Simulation summary

crystal	space group	system	theory	remark	result
Ru	P63/mmc	ordered alloy with Ti on 1 of 16 Ru sites, neutral Ru15Ti cell of symmetry P-6m2, in tension along [0001], other stresses relaxed	DFT (r2SCAN)	run without spin, though a magnetic state lies lower at the highest stress	volume change (at 15% tensile strain) 8.6 %
AlN	P63mc	ordered alloy with B on 1 of 4 Al sites, wurtzite structure, neutral Al3BN4 cell of symmetry Cm, B fills whole (0001) planes, in tension along [0001], other stresses relaxed	DFT (r2SCAN)	the cell distorts with no load, and only one orientation of that was followed; B has broken a bond, so the cell is no longer wurtzite	volume change (at 15% tensile strain) 10.4 %; volume change (at 17.5% tensile strain) 12.6 %; volume change (at 18.8% tensile strain) 13.7 %; volume change (at 20% tensile strain) 15.0 %
cubic niobium(III) nitride (NbN)	#225	under a constant hydrostatic tension of 2 GPa, in shear on (110) along [1-10], other stresses relaxed, stress and strain counted from the hydrostatic state	DFT (r2SCAN)	in r2SCAN the structure is unstable, or nearly so, even before it's strained	volume change (at 21% shear strain) 6.2 %